| Crystal | Case | Theory | Remark | Lowest segregation energy E$_{seg}$,min with respect to the most stable solute site in bulk Ir (negative if bound) [eV] |
|---|---|---|---|---|
| W impurity in a Σ7 [$\bar{1}$11](321) symmetric tilt boundary of FCC Ir | 1.21 solute atoms per nm² | PBEsol | the same calculation in r2SCAN missed its lab check; the solute's site lies off the boundary plane | 0.00 |